| Compound | Space group | Case | Theory | Remark | Result |
|---|---|---|---|---|---|
| half-Heusler ZrRuSb | - | germanium atom occupying an antimony lattice site, 1 out of 8 | SG4 | - | substitution energy 0.9 eV |
| TiTaNb3C4 | Cm | - | DFT (PBEsol) | - | density of states within about 0.4 eV of the Fermi level 0.427 states/eV per atom; energy of mixing from TiNb4C4 and TiTa4C4 in the I4/m structure -1.526 meV/atom |
| cubic zirconium nitride | - | - | rev-vdW-DF2 | - | density of states within about 0.4 eV of the Fermi level 0.327 states/eV per atom |
| MoAl4 | I4/m | (101) surface, 12.4 Å film | optB88-vdW | doubtful: it includes the strain energy of another functional's geometry | surface energy 1.5 J/m2 |
| In₂Ga₂SeTe₃ | P3m1, #156 | - | GW (G₀W₀@r²SCAN) | doubtful | computed widest gap near the Fermi level 0.228 eV; computed gap between filled and empty levels 0.228 eV |
| titanium digermanide (TiGe₂) | P2₁/m, #11 | - | PET-OMat-S (machine-learned potential) | - | bulk modulus 101 GPa |
| Ta3W2Mo | P3m1 | - | r²SCAN+rVV10 | - | density of states within about 0.4 eV of the Fermi level 0.706 states/eV per atom |
| WTi₃O₈ | P2/m, #10 | neutral tungsten-on-titanium antisite (site 1 of 2), 24-atom supercell | vdW-DF2 | doubtful: the cells may differ in a second way, such as a distortion that only some of them made, so their differences needn't come from the stated change | density of states within about 0.4 eV of the Fermi level 0.407 states/eV per atom |
| Co₂PdNi | P3m1, #156 | copper atom occupying a palladium lattice site (next to 3 Co and 9 Pd), 25% Cu doping | DFT-LDA | - | spin polarisation near the Fermi level -57.95 %; net spin moment of the cell 16.51 μB; largest spin moment on one atom 1.776 μB |
| BiSb2Te3 | P-3m1 | N substituting for Te (next to 3 Sb), 1 in 18 | DFT-LDA | doubtful: it includes the strain energy of another functional's geometry | substitution energy 2.2 eV |
| Hf5ZrCoIn2 | Amm2 | - | BEEF-vdW | - | volume 21 Å³/atom |
| ordered MoP₁.₅As₀.₅ | Cm, #8 | (010) surface plane, thickness t = 9.4 Å | r2SCAN meta-GGA | - | density of states within about 0.2 eV of the Fermi level 0.648 states/eV per atom |
| KScSeTe | R3m, #160 | (112̄0) surface plane, thickness t = 4.1 Å | HSE06 hybrid DFT | - | computed smallest direct gap 2.979 eV |
| Ru3Co2Cu | Amm2 | (010) surface, 7.9 Å film | r2SCAN meta-GGA | doubtful | work function 4.4 eV |
| ordered Ge₀.₅Si₀.₅O₂ | Pmmm, #47 | neutral missing silicon atom (site 2 of 2), 48-atom supercell | DFT (PBEsol) | doubtful: the moment doesn't fit the electron count, so bands are partly filled on this k-mesh | net spin moment of the cell 3.285 μB; largest spin moment on one atom 0.374 μB |
| Ir₃Sn₄ | R3̄m, #166 | (101̄1) surface plane, thickness t = 7.1 Å | optPBE-vdW | doubtful | density of states within about 0.2 eV of the Fermi level 0.463 states/eV per atom |